Computed values

Compound, Space group, Theory, Result
rhombohedral ZnTcF6, R-3, DFT (r2SCAN), electron mass (in the ab plane) 5.9 m_e; electron mass (along c) 8.5 m_e
triclinic C30H28Co2N6O10, P-1, r2SCAN+rVV10, electron mass (along b) 48 m_e
tetragonal CsRb(N3)2, I422, DFT (r2SCAN), electron mass (in the ab plane) 0.89 m_e; electron mass (along c) 4.5 m_e
C10H16Cl2N4, C2/c, r2SCAN+rVV10, electron mass (along a) 4.6 m_e; electron mass (along b) 6.9 m_e; electron mass (normal to the ab plane) 12 m_e